First-principles data

Compound, Symmetry, Functional, Result
RhRu, P-6m2, r²SCAN, EFG tensor eigenvalue Vzz for Ru 2.47 ×10²¹ V/m²; asymmetry parameter of the electric field gradient at Ru 0.00; Ru NQCC (absolute value) 27.4 MHz; highest-frequency Ru NQR line 8.23 MHz; EFG tensor eigenvalue Vzz for Rh 0.50 ×10²¹ V/m²; asymmetry parameter of the electric field gradient at Rh 0.00
P2H4I3, C2/c, r2SCAN+rVV10, EFG tensor eigenvalue Vzz for P 10.9 ×10²¹ V/m²; asymmetry parameter of the electric field gradient at P 0.73
CuTiSb, I4/mmm, r²SCAN, EFG tensor eigenvalue Vzz for Ti -2.15 ×10²¹ V/m²; asymmetry parameter of the electric field gradient at Ti 0.00; Ti NQCC (absolute value) 12.9 MHz; highest-frequency Ti NQR line 2.76 MHz; EFG tensor eigenvalue Vzz for Cu -2.73 ×10²¹ V/m²; asymmetry parameter of the electric field gradient at Cu 0.38
Ni5Zr, P6/mmm, r²SCAN, EFG tensor eigenvalue Vzz for Zr 9.61 ×10²¹ V/m²; asymmetry parameter of the electric field gradient at Zr 0.00; Zr NQCC (absolute value) 40.9 MHz; highest-frequency Zr NQR line 12.3 MHz
MgSc3C, Pmmm, r²SCAN, EFG tensor eigenvalue Vzz for Mg 0.97 ×10²¹ V/m²; asymmetry parameter of the electric field gradient at Mg 0.23; Mg NQCC (absolute value) 4.66 MHz; highest-frequency Mg NQR line 1.38 MHz; EFG tensor eigenvalue Vzz for C 0.44 ×10²¹ V/m²; asymmetry parameter of the electric field gradient at C 0.64
CeCaF6, Fm-3m, r²SCAN, EFG tensor eigenvalue Vzz for Ca 0.00 ×10²¹ V/m²; EFG tensor eigenvalue Vzz for Ce 0.00 ×10²¹ V/m²; EFG tensor eigenvalue Vzz for F 3.94 ×10²¹ V/m²; asymmetry parameter of the electric field gradient at F 0.00
HfLi2O3, C2/c, r²SCAN, EFG tensor eigenvalue Vzz for Hf -5.77 ×10²¹ V/m²; asymmetry parameter of the electric field gradient at Hf 0.05; Hf NQCC (absolute value) 471 MHz; highest-frequency Hf NQR line 101 MHz
Zn2Rh4Sr3, C2/m, r²SCAN, EFG tensor eigenvalue Vzz for Zn 8.40 ×10²¹ V/m²; asymmetry parameter of the electric field gradient at Zn 0.47; Zn NQCC (absolute value) 24.8 MHz; highest-frequency Zn NQR line 7.15 MHz
PbSbO2Br, Cmcm, r²SCAN, EFG tensor eigenvalue Vzz for Pb -1.68 ×10²¹ V/m²; asymmetry parameter of the electric field gradient at Pb 0.02; EFG tensor eigenvalue Vzz for Sb -27.3 ×10²¹ V/m²; asymmetry parameter of the electric field gradient at Sb 0.21; Sb NQCC (absolute value) 359 MHz; highest-frequency Sb NQR line 107 MHz
IrGe13Si17P, Pm, r²SCAN, EFG tensor eigenvalue Vzz for P -4.59 ×10²¹ V/m²; asymmetry parameter of the electric field gradient at P 0.25
L12 PdNi3, -, r²SCAN, EFG tensor eigenvalue Vzz for Ni -0.20 ×10²¹ V/m²; asymmetry parameter of the electric field gradient at Ni 0.00; Ni NQCC (absolute value) 0.775 MHz; highest-frequency Ni NQR line 0.387 MHz; EFG tensor eigenvalue Vzz for Pd 0.00 ×10²¹ V/m²
Li2CrVP4O14, P1, r2SCAN+U, EFG tensor eigenvalue Vzz for Cr 1.39 ×10²¹ V/m²; asymmetry parameter of the electric field gradient at Cr 0.49; Cr NQCC (absolute value) 5.03 MHz; highest-frequency Cr NQR line 2.61 MHz; EFG tensor eigenvalue Vzz for V -8.00 ×10²¹ V/m²; asymmetry parameter of the electric field gradient at V 0.21